Simulation summary

1. CaCd3S4 [P-43m], (331) surface: r2SCAN+rVV10 (remark: may be polar) surface energy 0.72 J/m²
2. Ga2Ba3O6 [#139]: DFT-r2SCAN volume 15.4 Å³ per atom